{"compound": "an isolated pair of neutral He and Ar atoms", "system": "lowest electronic state found, spin-unrestricted", "method": "scalar-relativistic r2SCAN", "⟨S²⟩ at 1.2 Å": 0.00, "⟨S²⟩ at 1.3 Å": 0.00, "⟨S²⟩ at 1.4 Å": 0.00, "⟨S²⟩ at 1.5 Å": 0.00, "⟨S²⟩ at 1.6 Å": 0.00, "⟨S²⟩ at 1.8 Å": 0.00}
{"compound": "pair of neutral B and K atoms in vacuum", "system": "lowest unrestricted SCF solution located", "method": "scalar-relativistic r2SCAN", "⟨S²⟩ at 2.2 Å": 2.01}
{"compound": "pair of neutral Si and Re atoms in vacuum", "system": "lowest unrestricted SCF solution located", "method": "scalar-relativistic r2SCAN", "⟨S²⟩ at 0.6 Å": 0.76, "⟨S²⟩ at 0.7 Å": 0.77, "⟨S²⟩ at 0.8 Å": 0.77, "⟨S²⟩ at 0.9 Å": 0.76, "⟨S²⟩ at 1 Å": 0.76, "⟨S²⟩ at 1.1 Å": 0.76}
{"compound": "an isolated pair of neutral N and Ar atoms", "system": "lowest electronic state found, spin-unrestricted", "method": "scalar-relativistic r2SCAN", "⟨S²⟩ at 2.4 Å": 3.76, "⟨S²⟩ at 2.6 Å": 3.75, "⟨S²⟩ at 2.8 Å": 3.75, "⟨S²⟩ at 3 Å": 3.75}
{"compound": "pair of neutral C and O atoms in vacuum", "system": "lowest unrestricted SCF solution located", "method": "scalar-relativistic r2SCAN", "⟨S²⟩ at 0.05 Å": 2.02, "⟨S²⟩ at 0.07 Å": 0.00, "⟨S²⟩ at 0.1 Å": 0.00, "⟨S²⟩ at 0.125 Å": 0.00, "⟨S²⟩ at 0.15 Å": 0.00, "⟨S²⟩ at 0.2 Å": 0.00}
{"compound": "pair of neutral Ne and Cd atoms in vacuum", "system": "lowest unrestricted SCF solution located", "method": "scalar-relativistic r2SCAN", "⟨S²⟩ at 0.5 Å": 2.04, "⟨S²⟩ at 0.6 Å": 2.01, "⟨S²⟩ at 0.7 Å": 2.04, "⟨S²⟩ at 0.8 Å": 2.03, "⟨S²⟩ at 0.9 Å": 2.01, "⟨S²⟩ at 1 Å": 2.00}
{"compound": "pair of neutral Nb and Tl atoms in vacuum", "system": "lowest unrestricted SCF solution located", "method": "scalar-relativistic r2SCAN", "⟨S²⟩ at 0.35 Å": 0.48, "⟨S²⟩ at 0.4 Å": 2.01, "⟨S²⟩ at 0.45 Å": 2.83, "⟨S²⟩ at 0.5 Å": 2.24, "⟨S²⟩ at 0.6 Å": 2.01, "⟨S²⟩ at 0.7 Å": 2.01}
{"compound": "pair of neutral Cd and Os atoms in vacuum", "system": "lowest unrestricted SCF solution located", "method": "scalar-relativistic r2SCAN", "⟨S²⟩ at 1.5 Å": 0.65, "⟨S²⟩ at 1.6 Å": 2.03, "⟨S²⟩ at 1.8 Å": 2.02, "⟨S²⟩ at 2 Å": 6.05, "⟨S²⟩ at 2.2 Å": 6.06, "⟨S²⟩ at 2.4 Å": 6.06}
{"compound": "an isolated pair of neutral Cs and Lu atoms", "system": "lowest electronic state found, spin-unrestricted", "method": "scalar-relativistic r2SCAN", "⟨S²⟩ at 0.4 Å": 2.01, "⟨S²⟩ at 0.45 Å": 1.00, "⟨S²⟩ at 0.5 Å": 1.00, "⟨S²⟩ at 0.6 Å": 2.00, "⟨S²⟩ at 0.7 Å": 0.00, "⟨S²⟩ at 0.8 Å": 0.00}
{"compound": "pair of neutral Zn and Cs atoms in vacuum", "system": "lowest unrestricted SCF solution located", "method": "scalar-relativistic r2SCAN", "⟨S²⟩ at 3.5 Å": 0.75, "⟨S²⟩ at 3.75 Å": 0.75}
{"compound": "pair of neutral V and Ta atoms in vacuum", "system": "lowest unrestricted SCF solution located", "method": "scalar-relativistic r2SCAN", "⟨S²⟩ at 0.7 Å": 0.00, "⟨S²⟩ at 0.8 Å": 0.00, "⟨S²⟩ at 0.9 Å": 0.00, "⟨S²⟩ at 1 Å": 0.00, "⟨S²⟩ at 1.1 Å": 0.00, "⟨S²⟩ at 1.2 Å": 0.00}
{"compound": "pair of neutral Ar and Os atoms in vacuum", "system": "lowest unrestricted SCF solution located", "method": "scalar-relativistic r2SCAN", "⟨S²⟩ at 2.2 Å": 6.01, "⟨S²⟩ at 2.4 Å": 6.01, "⟨S²⟩ at 2.6 Å": 6.01, "⟨S²⟩ at 2.8 Å": 6.01, "⟨S²⟩ at 3 Å": 6.02, "⟨S²⟩ at 3.25 Å": 6.02}
{"compound": "pair of neutral Be and Ba atoms in vacuum", "system": "lowest unrestricted SCF solution located", "method": "scalar-relativistic r2SCAN", "⟨S²⟩ at 0.4 Å": 2.15, "⟨S²⟩ at 0.45 Å": 2.16, "⟨S²⟩ at 0.5 Å": 2.49, "⟨S²⟩ at 0.6 Å": 6.00, "⟨S²⟩ at 0.7 Å": 2.01, "⟨S²⟩ at 0.8 Å": 2.01}
{"compound": "pair of neutral As and Mo atoms in vacuum", "system": "lowest unrestricted SCF solution located", "method": "scalar-relativistic r2SCAN", "⟨S²⟩ at 2.2 Å": 4.36}
{"compound": "pair of neutral H and Ir atoms in vacuum", "system": "lowest unrestricted SCF solution located", "method": "scalar-relativistic r2SCAN", "⟨S²⟩ at 0.3 Å": 2.00, "⟨S²⟩ at 0.35 Å": 2.00, "⟨S²⟩ at 0.4 Å": 2.00, "⟨S²⟩ at 0.45 Å": 2.00, "⟨S²⟩ at 0.5 Å": 2.00, "⟨S²⟩ at 0.6 Å": 1.00}
{"compound": "an isolated pair of neutral S and Rh atoms", "system": "lowest electronic state found, spin-unrestricted", "method": "scalar-relativistic r2SCAN", "⟨S²⟩ at 0.25 Å": 3.78, "⟨S²⟩ at 0.3 Å": 4.23, "⟨S²⟩ at 0.35 Å": 0.85, "⟨S²⟩ at 0.4 Å": 0.78, "⟨S²⟩ at 0.45 Å": 0.77, "⟨S²⟩ at 0.5 Å": 0.76}
{"compound": "pair of neutral Zr and Ru atoms in vacuum", "system": "lowest unrestricted SCF solution located", "method": "scalar-relativistic r2SCAN", "⟨S²⟩ at 0.3 Å": 2.01, "⟨S²⟩ at 0.35 Å": 0.00, "⟨S²⟩ at 0.4 Å": 2.59, "⟨S²⟩ at 0.45 Å": 2.00, "⟨S²⟩ at 0.5 Å": 2.01, "⟨S²⟩ at 0.6 Å": 2.01}
{"compound": "pair of neutral Si and Os atoms in vacuum", "system": "lowest unrestricted SCF solution located", "method": "scalar-relativistic r2SCAN", "⟨S²⟩ at 1.2 Å": 0.00, "⟨S²⟩ at 1.3 Å": 0.35, "⟨S²⟩ at 1.4 Å": 2.02, "⟨S²⟩ at 1.5 Å": 2.02, "⟨S²⟩ at 1.6 Å": 2.02, "⟨S²⟩ at 1.8 Å": 2.03}
{"compound": "pair of neutral Kr and Sn atoms in vacuum", "system": "lowest unrestricted SCF solution located", "method": "scalar-relativistic r2SCAN", "⟨S²⟩ at 0.3 Å": 2.02, "⟨S²⟩ at 0.35 Å": 2.02, "⟨S²⟩ at 0.4 Å": 2.00, "⟨S²⟩ at 0.45 Å": 6.01, "⟨S²⟩ at 0.5 Å": 6.00, "⟨S²⟩ at 0.6 Å": 6.01}
{"compound": "pair of neutral Ne and Os atoms in vacuum", "system": "lowest unrestricted SCF solution located", "method": "scalar-relativistic r2SCAN", "⟨S²⟩ at 1.2 Å": 2.03, "⟨S²⟩ at 1.3 Å": 2.03, "⟨S²⟩ at 1.4 Å": 2.04, "⟨S²⟩ at 1.5 Å": 2.01, "⟨S²⟩ at 1.6 Å": 2.10, "⟨S²⟩ at 1.8 Å": 6.02}
{"compound": "pair of neutral Cl and W atoms in vacuum", "system": "lowest unrestricted SCF solution located", "method": "scalar-relativistic r2SCAN", "⟨S²⟩ at 0.7 Å": 3.76, "⟨S²⟩ at 0.8 Å": 3.76, "⟨S²⟩ at 0.9 Å": 0.76, "⟨S²⟩ at 1 Å": 0.75, "⟨S²⟩ at 1.1 Å": 0.76, "⟨S²⟩ at 1.2 Å": 0.75}
{"compound": "pair of neutral Tl and Pb atoms in vacuum", "system": "lowest unrestricted SCF solution located", "method": "scalar-relativistic r2SCAN", "⟨S²⟩ at 1 Å": 0.75, "⟨S²⟩ at 1.1 Å": 0.75, "⟨S²⟩ at 1.2 Å": 0.76, "⟨S²⟩ at 1.3 Å": 0.75, "⟨S²⟩ at 1.4 Å": 0.75, "⟨S²⟩ at 1.5 Å": 0.75}
{"compound": "isolated W⁰–W⁰ atom pair", "system": "lowest unrestricted SCF solution located", "method": "scalar-relativistic r2SCAN", "⟨S²⟩ at 1 Å": 0.65, "⟨S²⟩ at 1.1 Å": 0.63, "⟨S²⟩ at 1.2 Å": 0.61, "⟨S²⟩ at 1.3 Å": 0.58, "⟨S²⟩ at 1.4 Å": 0.49, "⟨S²⟩ at 1.5 Å": 0.35}
{"compound": "an isolated pair of neutral Cr and Re atoms", "system": "lowest electronic state found, spin-unrestricted", "method": "scalar-relativistic r2SCAN", "⟨S²⟩ at 0.3 Å": 8.77, "⟨S²⟩ at 0.35 Å": 8.76, "⟨S²⟩ at 0.4 Å": 0.76, "⟨S²⟩ at 0.45 Å": 3.76, "⟨S²⟩ at 0.5 Å": 3.76, "⟨S²⟩ at 0.6 Å": 3.76}